Task: estimate the HSE06+D3 result for TeCl3 (No. 8).
Answer: frequency of the lowest Γ-point optical mode (negative values denote imaginary frequencies) 26.17 cm^-1

Task: estimate the HSE result for Cs2CdGeCl6 (No. 225).
Answer: frequency of the lowest Γ-point optical mode (negative values denote imaginary frequencies) 38.53 cm^-1

Q: What does r²SCAN give for Cr3Si (No. 223)?
A: The frequency of the lowest Γ-point optical mode (negative values denote imaginary frequencies) is 221.9 cm^-1.

Task: estimate the Stillinger-Weber (force field) result for zinc blende ZnS (-0.8% biaxial strain in the (110) plane).
Answer: frequency of the lowest Γ-point optical mode (negative values denote imaginary frequencies) 474.4 cm^-1

Task: estimate the r²SCAN result for Al2SiS (I-42d) (+2% uniaxial strain along [100]).
Answer: frequency of the lowest Γ-point optical mode (negative values denote imaginary frequencies) 129.0 cm^-1, orientation-averaged phonon thermal conductivity at 300 K 22.83 W m⁻¹ K⁻¹, phonon thermal conductivity perpendicular to the c-axis at 300 K 23.04 W m⁻¹ K⁻¹, phonon thermal conductivity along the c-axis at 300 K 22.41 W m⁻¹ K⁻¹ and mean κ_lat of the monoisotopic crystal at T = 300 K 22.98 W m⁻¹ K⁻¹

Q: What does BEEF-vdW give for AuAg2In (I-4m2)?
A: The frequency of the lowest Γ-point optical mode (negative values denote imaginary frequencies) is 72.06 cm^-1.

Task: estimate the MACE-MPA-0 (machine-learned potential) result for TiNbVW (No. 216) (at 4.5 GPa).
Answer: frequency of the lowest Γ-point optical mode (negative values denote imaginary frequencies) 163.7 cm^-1

Task: estimate the CAM-B3LYP result for Mg2TiO4 (No. 164).
Answer: frequency of the lowest Γ-point optical mode (negative values denote imaginary frequencies) 84.21 cm^-1

Task: estimate the HSE result for SiC (No. 156) (+3% biaxial strain in the (11-20) plane, other dimensions held).
Answer: frequency of the lowest Γ-point optical mode (negative values denote imaginary frequencies) 167.6 cm^-1

Q: What does HSE give for SnCSi (No. 164)?
A: The frequency of the lowest Γ-point optical mode (negative values denote imaginary frequencies) is 78.42 cm^-1.

Task: estimate the GGA-PBEsol result for ZnIn2Se4 (No. 111) (+2% biaxial strain in the (001) plane, other dimensions held).
Answer: frequency of the lowest Γ-point optical mode (negative values denote imaginary frequencies) 55.06 cm^-1

Q: What does GGA-PBEsol give for Sc2NiP (Amm2)?
A: The frequency of the lowest Γ-point optical mode (negative values denote imaginary frequencies) is 164.2 cm^-1.

Q: What does r²SCAN give for MgCu2WO6 (No. 146)?
A: The frequency of the lowest Γ-point optical mode (negative values denote imaginary frequencies) is -731.0 cm^-1.

Q: What does HISS give for MgCoSb (No. 216)?
A: The frequency of the lowest Γ-point optical mode (negative values denote imaginary frequencies) is 197.0 cm^-1.

Q: What does MACE-MPA-0 (machine-learned potential) give for Ti3MoIr2 (Cmmm) (+0.5% biaxial strain in the (001) plane)?
A: The frequency of the lowest Γ-point optical mode (negative values denote imaginary frequencies) is 84.06 cm^-1.

Q: What does GGA-PBEsol give for NaLiSrBr4 (No. 8) (at 3 GPa)?
A: The frequency of the lowest Γ-point optical mode (negative values denote imaginary frequencies) is 41.48 cm^-1.